First-principles data

Mn3Co4Ge2 (P-3m1) was studied in PBEsol, where its magnetization M equals 1.39 μB per atom.

Hf3SSe2Te3 (P3m1, trigonal) ((0001) in-plane biaxial strain of -4.5%) was studied in r2SCAN+D3(BJ), where its lattice constant a equals 3.657 angstrom, its c-axis length equals 19.82 angstrom, its density equals 8.019 g cm⁻³, its average nearest-neighbor distance equals 2.700 angstrom, its shortest Te nearest-neighbour distance equals 2.828 angstrom and its longest Te bond length in the first coordination shell equals 2.860 angstrom.

Within LDA, AsHKNa (P3m1, trigonal) (at the lattice parameters of KNaPH) (remark: doubtful) is found to have an average high-frequency dielectric constant of 5.623 and a n_avg (long-wavelength limit, mean over directions) of 2.371.

Al2NiTa (P4/mmm, tetragonal) was studied in rev-vdW-DF2, where its average DOS within approximately ±0.2 eV of the Fermi level equals 0.455 states/eV per atom and its average v_F equals 4.159 10⁵ m/s.

Within ωB97X, Br3Cs2FH2 (Fmm2, orthorhombic) is found to have a calculated minimum direct energy gap of 9.216 eV.

AlIn5N6 (P3m1, trigonal) was studied in LDA (remark: doubtful: it includes the strain energy of another functional's geometry), where its formation energy from the elements equals -0.40 eV/atom.

Ga2PdRh3 (P-3m1, trigonal) was studied in HSE06, where its mean atomic volume equals 13.8 A^3/atom.

Within PBEsol, S5SeSr6 (C2/m, monoclinic) is found to have an average high-frequency dielectric constant of 4.942 and a n_avg (long-wavelength limit, mean over directions) of 2.223.

Within PET-OMat-S (machine-learned potential), Ca2GeSnZn2 (P-6m2, hexagonal) is found to have a lowest Γ-point phonon frequency excluding acoustic modes (imaginary reported as negative) of -63.24 cm-1.

NiO2Pd (I4122, tetragonal) was studied in r²SCAN, where its K_0 equals 196 GPa.

titanium trialuminide (Pmmm, orthorhombic) (at the lattice parameters of NiAl3) was studied in HISS, where its average DOS within approximately ±0.2 eV of the Fermi level equals 0.359 states/eV per atom and its average v_F equals 4.506 10⁵ m/s.

Within LAK, Br6In2Ra (R3, rhombohedral) (remark: doubtful) is found to have a hole effective mass (harmonic mean over directions) of 2.861 m_e.

Within HSE06, GeO4Si (Cmmm, orthorhombic) ((001) in-plane biaxial strain of -1%) is found to have a calculated band gap of 5.42 eV.

Ca2O3Sr (P-3m1, trigonal) was studied in PBEsol, where its Debye temperature from elastic constants equals 561.6 K.

Within PBEsol, KLuO2 (R3m, rhombohedral) is found to have a formation energy from the elements of -2.80 eV/atom.

Hf2PdSb3 (P-4m2, tetragonal) was studied in r²SCAN, where its average DOS within approximately ±0.4 eV of the Fermi level equals 0.476 states/eV per atom and its maximum phonon frequency at Γ (simulation cell) equals 185.8 cm-1.